First-principles data

hydroxylated α-cristobalite SiO₂(101) (single silanols, 4.9 OH/nm²), reaction O-Sn(NMe2)(OH)2* + H2O → O-Sn(OH)3* + HNMe2 (co-reactant's ligand exchange; following O-H* + Sn(NMe2)4 → O-Sn(NMe2)3* + HNMe2 and then O-Sn(NMe2)3* + H2O → O-Sn(NMe2)2(OH)* + HNMe2 and then O-Sn(NMe2)2(OH)* + H2O → O-Sn(NMe2)(OH)2* + HNMe2; the grafted Sn is bonded to one O of the surface), simulation box cross-sectional area: 1.63 nm2; r2SCAN+rVV10; saddle-point distance R(H···N) of the bond formed in the reaction: 1.37 Å; saddle-point distance R(Sn···O) of the bond formed in the reaction: 2.22 Å; TS bond length of the scissile O-H bond: 1.17 Å; TS bond length of the scissile Sn-N bond: 2.12 Å; lower limit of the transition-state imaginary vibrational frequency: 940 1/cm